According to HSE, Cs₂InBr₅ [P4/mmm] has a lattice parameter along the a axis of 7.871 Å, a c of 5.528 Å, a mass per unit volume of 3.783 g/cm³, an average nearest-neighbor distance of 2.982 Å and a mean interatomic distance between cesium and its 10 nearest neighbouring atoms of 3.927 Å.
At the HSE level, O-site N (site 1 of 3) in SrAl₂O₄ (strontium aluminate) [Ama2] (3.12% N) shows a lattice parameter along the a axis of 8.506 Å, a b-axis length of 8.876 Å, a c of 5.161 Å, an average nearest-neighbor distance at the 2-coordinate dopant site of 1.839 Å and a relative change in volume per atom of 0.667 %.
According to HSE, Ir-site Au (14-fold site) in Zr₃Ir₄ [R3̄] (1 in 16) (remark: doubtful: it includes the strain energy of another functional's geometry) has an energy of substitution of 0.12 eV.
At the r²SCAN+SOC level, neutral interstitial Cu in CdHg₂S₃ [C2] (24-atom cell) shows a computed maximum bandgap in the neighbourhood of the Fermi energy of 0.701 eV and a computed energy of the lowest unoccupied state relative to the highest occupied state of 0.000 eV.
According to r²SCAN, B-site Si in CaInB₂O₆ [R3̄] (1 in 8) has an electronic DOS in a window of about ±0.4 eV centered on the Fermi energy of 0.443 states/eV per atom.
At the r²SCAN+rVV10 level, O-site Cl (site 4 of 6) in ZrW₂O₈ (zirconium tungstate) [Pmn2₁] (1 in 32) (remark: doubtful: it includes the strain energy of another functional's geometry) shows an energy of substitution of 1.78 eV.
According to GGA-PBEsol, LaPd₂O₄ [I4₁/a] has an electronic DOS in a window of about ±0.4 eV centered on the Fermi energy of 0.536 states/eV per atom.
According to PBEsol+DMFT, the HfTiMnRh(110) surface [P4mm] (6.5 Å film) has a computed band-gap energy of 0.00 eV.
According to r²SCAN, Pb-site Ge (next to 5 S and 1 Se) in Pb₇SnS₆Se₂ [P1̄] (1 in 14) has an energy of substitution of 1.07 eV.
According to DD-r²SCANH, In₄Al₄P₇As [P2] has a computed maximum bandgap in the neighbourhood of the Fermi energy of 2.256 eV and a computed energy of the lowest unoccupied state relative to the highest occupied state of 2.256 eV.
At the MGGAC level, InAl3GaSb5 [Cm] shows an onset energy of strong light absorption (abs. coeff. 10/μm) of 2.696 eV, a R(589 nm) of 31.25 %, a refractive index at a wavelength of 589 nm of 3.535, a refractive index at a wavelength of 193 nm of 1.004 and a 193 nm extinction coefficient of 2.385.
At the r²SCAN+SOC level, the IrPt₂(101̄0) surface [P3̄m1] (16.7 Å film) shows a γ_surf of 2.05 J m-2.
At the HSE level, Mg₂SnGeO₆ [C2/m] shows a mass per unit volume of 5.599 g/cm³, an average nearest-neighbor distance of 1.974 Å, a lattice parameter along the a axis of 9.564 Å, a b-axis length of 2.903 Å, a c of 7.197 Å and a cell angle beta (conventional cell) of 94.33 degrees.
According to MVS, a (001)-oriented slab of Sc₂GaSn₃ (about 8 Å thick (on the ordered crystal's own axes), with Ge for the outermost Sn) has a work function of 4.09 eV.
At the r²SCAN level, the TiNb₄Mo₅(110) surface [P4/mmm] (9.0 Å film) shows a γ_surf of 2.59 J m-2.
At the HSE level, the WFe₂Ni(100) surface [I4̄m2] (7.2 Å film) shows a magnetization M of 1.18 μ_B/atom.
At the r²SCAN level, Zr4Ru [R-3m] shows a lattice parameter along the a axis of 4.860 Å, a c of 15.08 Å, a mass per unit volume of 7.526 g/cm³, an average nearest-neighbor distance of 2.795 Å and a mean interatomic distance between zirconium and its 4 nearest neighbouring atoms of 2.897 Å.
According to LDA, Ni-site Ag in trirutile-type nickel tantalate (1 in 4) (remark: doubtful: the moment doesn't fit the electron count, so bands are partly filled on this k-mesh) has a net μ_spin per cell of 5.667 μB and a largest on-site spin moment of 1.568 μB.
At the B3PW91 level, a neutral O monovacancy (next to 1 Mo) in MoIn₂SbO₈ [Cmmm] (24-atom cell) (remark: not the ground state) shows a computed maximum bandgap in the neighbourhood of the Fermi energy of 1.236 eV, a computed energy of the lowest unoccupied state relative to the highest occupied state of 1.236 eV, a net μ_spin per cell of 1.999 μB and a largest on-site spin moment of 0.858 μB.
At the GGA-PBEsol level, the (010) surface of SrSbO2Cl [P21/m] (4.2 Å film) shows a γ_surf of 0.40 J m-2.
According to r²SCAN, Pd8In [I4/mmm] has a formation energy per atom of -0.24 eV atom⁻¹.
At the MS1 level, Sc2BiO2 [I4/mmm] shows a volume of 17.4 Å³/atom.
At the N12 level, Ca₃Pt₂Ga₉ [C2/m] shows an electronic DOS in a window of about ±0.4 eV centered on the Fermi energy of 0.338 states/eV per atom.
According to r²SCAN+rVV10, a neutral Mo monovacancy (site 2 of 2) in WMo₃S₈ [P6̄m2] (48-atom cell) has a largest on-site spin moment of 0.283 μB.
At the r²SCAN level, the (111) surface of CuSn2 [Fm-3m] (7.4 Å film) (remark: doubtful) shows an electronic DOS in a window of about ±0.2 eV centered on the Fermi energy of 0.356 states/eV per atom.
At the HISS level, Cr₄ZnC₂P [P6̄m2] shows an electronic DOS in a window of about ±0.2 eV centered on the Fermi energy of 0.399 states/eV per atom.
According to r²SCAN, a neutral Ga monovacancy (site 1 of 2) in CaYAu₂Ga₄ [Amm2] (32-atom cell) has an electronic DOS in a window of about ±0.4 eV centered on the Fermi energy of 0.313 states/eV per atom.
According to LDA, CaCoF4 [I41/a] (remark: doubtful: it includes the strain energy of another functional's geometry) has a formation energy per atom of -2.93 eV atom⁻¹.
At the MACE-MPA-0 (machine-learned potential) level, YHfNi [P4/nmm] (remark: without LO-TO splitting) shows a highest-frequency Γ mode without LO–TO splitting of 185 cm⁻¹.
At the HSE level, Ga substituting for Si (site 4 of 5) in GeSi7 [Pmma] (1 in 28) (remark: doubtful: it includes the strain energy of another functional's geometry) shows an energy of substitution of 0.87 eV.
At the r²SCAN+D3(BJ) level, Sn substituting for Ta (site 1 of 2) in 4Hc-TaSe2 [P63mc] (1 in 12) shows an electronic DOS in a window of about ±0.4 eV centered on the Fermi energy of 0.608 states/eV per atom.
At the optB88-vdW level, a neutral Pd-on-Ag antisite in La2Pd3AgP4 [P-4m2] (40-atom cell, from the pure elements) (remark: doubtful: it includes the strain energy of another functional's geometry) shows a formation enthalpy of -1.17 eV.